Task: estimate the HSE06 with spin–orbit coupling result for Sb for Si in plane 5 (site 1, with 1 Ge and 3 Si as neighbours) at a contact of amorphous Ti0.33(Si,Ge)0.67 on Si0.5Ge0.5, sample 4.
Answer: segregation energy relative to the bulk -0.229 eV and ΔΦBn -0.974 eV

Q: What does LDA (CP2K, on a learned potential's structure) give for a Σ3(112) Mo GB with O inserted in cavity 1?
A: The resistance-area product is 1.090 fΩ m².

Q: What does r²SCAN (our DFT code) give for chemisorbed oxygen on Re(0001) with +6.5% lattice strain (remark: may be unconverged)?
A: The adsorbate-induced work function change at 1/4 ML is -0.13 eV.

Q: What does r²SCAN (our DFT code) give for a Σ19(331) grain boundary in Co with substitutional C at the loose site?
A: The resistance-area product is 0.7343 fΩ m².